crystal; space group; system; theory; remark; result
bare GaSb(110); -; "etch step *GaBr + HBr(g) → *GaBr-Br + H (on 1 Sb), where Br is shared with Ga (HBr splitting its H-Br bond; once the site has reacted with 1 HBr), 1.58 nm² cell"; r2SCAN+rVV10; "its k-points omit Γ, so the gap may be too wide; the molecule first splits at other atoms; the saddle covers only a later part of the step"; calculated electronic band gap of the thin slab in the transition structure, with surface states included 1.18 eV
ordered Ga₀.₈₇₅Al₀.₁₂₅As; F4̄3m; substitutional Au impurity at the Al site (Au(Al)), an ordered alloy; r²SCAN; -; "shortest Au–As bond length, q = -1 2.48 Å; Au displacement from the ideal lattice site, charge state -1 0.05 Å; shortest Au–As bond length, q = -2 2.47 Å; Au displacement from the ideal lattice site, charge state -2 0.04 Å"
CH₃OH* → CH₂OH* + H* on Ru(101̄5) precovered with 0.6 cymene nm⁻²; -; 1.69 nm² cell, cymene: p-cymene; r2SCAN+rVV10//rev-vdW-DF2; "the same calculation in rev-vdW-DF2 missed its lab check on clean surfaces' barriers; the search may have missed a lower arrangement of the layer; any barrier to entering the layer is left out"; E_TS relative to the gas-phase reactant -0.76 eV
zircon-type HfSiO₄; -; substitutional La impurity at the Hf site (La(Hf)), net spin 2 μB at charge +1 and 1 μB at charge 0; DD-r2SCAN; "the carrier changes its orbital on the way; such barriers missed their lab check, and real ones can be far lower"; non-radiative hole-capture barrier by Marcus theory, starting from charge state 0 0.02 eV
gas-phase DEA reaction FeF(CO)₃ + e⁻ → Fe(CO)₃⁻ + F; -; -; CCSD(T)//ωB97X-D3(BJ); "not checked against measurements; a large triples correction; a ground state's spin is unsure; spin-contaminated"; thermochemical threshold at 0 K 2.71 eV
clean (100)-oriented TiN surface; -; "N atom (in H3N2; bonded to H and N, and to Ti of the surface) of the adsorbed product of the step N2H4 → NHNH2* + H* (N2H4 dissociates at a bond to H), coverage 0.86 per nm²"; r2SCAN ΔSCF on r2SCAN+rVV10 geometries; "its lab check passed, but had no case like this; the program warned about the relaxation's electronic state; the product may have lower forms"; "N 1s binding energy (referenced to the Fermi level, calibrated to one measured line) 398.25 eV; nitrogen 1s core-electron binding energy shift (ΔCEBE) from the same level in the substrate 1.03 eV; initial-state contribution to the N 1s core-level shift relative to the substrate peak -0.17 eV; final-state (screening) contribution to the N 1s binding energy shift from the substrate line 1.20 eV"
cubic BN (F-43m) with Ge on 1.56% of the B sites (1.3×10²¹ cm⁻³); -; periodic array of neutral dopants, at the undoped r2SCAN lattice, no spin-orbit coupling; r²SCAN; not checked against measurements; "folding-corrected band slope dE/dk at the Fermi surface relative to the undoped band's 0.99; unfolded spectral weight at the Fermi level 97 %; proportion of the band's wavefunction weight on Ge sites at E = E_F 6.4 %; band weight on replaced host atom (undoped, at FS) 0.9 %"
amorphous In-Ga oxide (In:Ga = 1:5); -; "O atom (neighbours Ga at 1.87 Å (which has 4 O), Ga at 1.90 Å (4 O), Ga at 2.03 Å (4 O); 2.38 Å from the defect) at an O vacancy (charge 0; the missing O was bonded to 1 In and 2 Ga; nearest metals Ga at 1.4 Å, In at 1.7 Å, Ga at 2.6 Å, Ga at 3.5 Å and Ga at 3.5 Å), 1 eV broadening, energy scale calibrated to ZnO's measured peak"; LAK with a full core hole on r2SCAN geometries; "not checked against measurements; a learned potential made the glass; includes a lasting rearrangement of the glass"; "O K-edge absorption cross section at the 1st of 4 peaks 0.90 Mb; O K-edge absorption cross section at the 2nd of 4 peaks 0.90 Mb; O K-edge NEXAFS cross section at the 3rd of 4 maxima 0.84 Mb; absolute height of the 4th of 4 oxygen K-edge XAS peaks 0.38 Mb"